1. Co$_3$Ni$_2$Si$_{10}$ (space group R-3m, no. 166), Au$_{Ni}$ center, x_Au = 16.7%: r2SCAN a 3.794 Å, c 46.59 Å, average distance from the dopant site to its 8 nearest neighbors 2.507 Å, change in cell volume per atom 2.124 %
2. Mn$_2$CuSn(100) surface (space group Ama2, no. 40), 6.4 Å thick: PBEsol surface energy σ 1.46 J m-2
3. Hf2SnGeO8 (space group Immm): PBE a 6.298 Å, b lattice parameter 6.774 Å, c 6.727 Å, D$_{calc}$ 7.826 g/cm^3, mean nearest-neighbour (NN) spacing 1.995 Å, Ge–neighbour distance averaged over the 6 closest atoms 1.961 Å
4. In$_2$AlP$_2$As(010) surface (space group Cm, no. 8), 6.2 Å thick: r2SCAN E$_{vac}$ − E$_{VBM}$ 5.50 eV